Calculated properties

Sr2Ag7In (space group #115) by r²SCAN -> distance between nearest silver atoms 2.71 Å, minimum silver–indium bond distance d_min 2.82 Å, minimum strontium–silver bond distance d_min 3.35 Å
Th(TeO3)2 (space group P21/c) by r²SCAN -> Te 5p PDOS per atom integrated over occupied states 1.9, barycentre of the filled part of the Te 5p band referenced to the valence band edge Ev -3.85 eV, O 2p PDOS per atom integrated over occupied states 4.9, barycentre of the filled part of the O 2p band referenced to the valence band edge Ev -2.23 eV
Sc5SbS4 (space group Immm) by r²SCAN -> Vzz at the Sb nucleus -7.19 ×10²¹ V/m², η of the EFG at Sb 0.45, magnitude of CQ(Sb) 94.4 MHz, highest ν_NQR(Sb) 27.3 MHz
Cs2SbF5 (space group Cmcm) by r²SCAN -> F 2p PDOS per atom integrated over occupied states 5.7, barycentre of the filled part of the F 2p band referenced to the valence band edge Ev -3.09 eV